Computed values

Compound & Symmetry & System & Method & Remark & Result \\
\hline
cubic diamond (carbon) & - & substitutional Ag impurity, charge -1, spin 1, about C3v symmetry, nucleus: C with 4 C at 1.52 to 1.55 Å, 3.93 Å from the atom with the most spin, mean of 6 alike & r2SCAN on HSE06 geometries & - & net spin on the atom (in its Voronoi cell) 0.032 electrons \\
6-layer MoS$_2$ stacked AbA BcB AbA BcB CaC AbA from bottom to top & - & sites lettered from the bottom, anions in capitals & r2SCAN+rVV10 & not checked against measurements & mean electrostatic potential at layer 5's atoms minus layer 4's (from the bottom) -56.6 mV; electron transfer upward from layer 4 to layer 5 1.76 ×10¹² cm⁻²; mean electrostatic potential at layer 6's atoms minus layer 5's (from the bottom) -62.3 mV; electron transfer upward from layer 5 to layer 6 1.82 ×10¹² cm⁻² \\
Co & P63/mmc & free-standing 0.79 nm thick (0001) film, 4 atomic layers, with 9.6 O atoms/nm² adsorbed in an ordered layer on the top face & PBEsol & - & density of states at the Fermi level (per atom of the conductor) 1.05 states/(eV atom) \\
alpha-alumina & - & Ga-C pair (Ga$_{\mathrm{Al}}$–C$_{\mathrm{O}}$), charge -1, spin 1/2, about C1 symmetry, nucleus: Al with 5 O at 1.88 to 2.05 Å and 1 C at 1.89 Å, 1.89 Å from the atom with the most spin & PBEsol on HSE06 geometries & - & quadrupole coupling eQVzz/h of ²⁷Al -14.9 MHz; net spin on the atom (in its Voronoi cell) 0.015 electrons \\